DFT results

Crystal, Space group, Theory, Result
Ag2SnBr2F4, "I4/mmm, No. 139", r2SCAN+rVV10, atomic volume 19 Å³ per atom
SbAsO4, P21/m, DFT-HSE06, calculated bandgap 4.7 eV